| Crystal | Space group | System | Functional | Remark | Result |
|---|---|---|---|---|---|
| DyRhBi | Pnma | - | a learned potential, Reuss's bound at 300 K, on a structure that the potential relaxed and DFT didn't | - | Reuss bulk modulus at 300 K by a learned potential 101.2 GPa |
| Ge2As2Te5 | P-3m1 | - | r2SCAN+D4 | - | energy of formation 0.00 eV per atom |
| NiO2 (nickel dioxide) | Pnnm | - | DFT-HSE06 | - | calculated band gap 0.58 eV |
| Al3BS6 | P1 | - | DFT-r2SCAN | - | density 2.35 g/cm³; energy above competing phases 60 meV/atom; cohesive energy 4.47 eV/atom |
| Li2LaSb | Fm-3m | - | DFT-PBE | - | volume 21.1 Å³ per atom |
| LiTi2Al3 | Cmmm | - | DFT-r2SCAN | the magnetic order is undecided | net moment 0.00 μB per atom |
| Cs2BaCdSb2 | Pmc21 | temperature: 300 | Boltzmann equation in PET-OMat, on a structure that the potential relaxed and DFT didn't | - | share of the lattice thermal conductivity that is tunnelling between modes at 300 K by the Boltzmann equation in a learned potential 38 %; share of the heat-carrying phonons' scattering that is by four-phonon collisions at 300 K by the Boltzmann equation in a learned potential 11 %; free path beyond which half of the heat is carried at 300 K by the Boltzmann equation in a learned potential 4.8 nm |
| ZrBe2H2 | P-3m1 | - | DFT-r2SCAN | - | resistivity at 300 K of a square wire 8 nm wide in r2SCAN 123.6 μΩ cm |